Simulation summary

Calculations on XeF$_{2}$ on F-terminated monoclinic ZrO$_{2}$($\bar{1}$11), 18.0 F per nm² (coverage 0.75 per nm², intact) with r2SCAN+rVV10 (remark: the surface is metastable, as it has a lower form; a bond of the surface opens) yield a d$_{min}$(F_ads-Zr_surf) of 2.23 Å and a largest Xe-F bond length change, adsorbed minus free molecule of 0.128 Å.